r2SCAN+rVV10 predicts that the etch step *PtF5 + *F → PtF6(g) (the Pt is an adatom, and takes F from the terrace) on Pt(111) whose terrace holds 8.4 F atoms per nm² (in-plane supercell area: 1.07 nm2) (remark: its electronic state is in doubt; the initial surface has a lower form; the open-shell product is less sure) has a ΔZPE for the step to the separated products of -0.01 eV.
r2SCAN+rVV10 gives the etch step (*Si)2(*SiF)SiF + H(g) → (*Si)(*SiF)SiHF + *Si• (H• breaking the Si-Si back bond) on Si(100)-(2×1), with one F on each dimer atom (1.18 nm² cell) a zero-point vibrational energy correction to the reaction energy, separated reactants to product of 0.19 eV.
r2SCAN+rVV10 gives the reaction C2H5* → H* + C2H4(g) (β-hydride elimination; the group's β H atom goes to a surface Ga atom that is bonded to its site) at the two atoms of one dimer (As-C2H5 and bare As) on otherwise clean (001) surface of GaAs in the β2(2×4) structure (at a top dimer, A_cell = 2.55 nm²) a zero-point vibrational contribution to the energy of reaction to the separated products of -0.22 eV.
r2SCAN+rVV10 gives the reaction O-Hf(NEt2)3* → O-Hf(NEt2)(NEtCHMe)* + HNEt2 (hydrogen transfer between ligands; following O-H* + Hf(NEt2)4 → O-Hf(NEt2)3* + HNEt2; the grafted Hf is bonded to one O and one OH of the surface) on α-cristobalite SiO2(101) terminated by 4.9 non-geminal single silanol groups per nm² (1.63 nm² simulation cell) (remark: other bonds change too) a zero-point vibrational contribution to the energy of reaction to the separated products of 0.02 eV.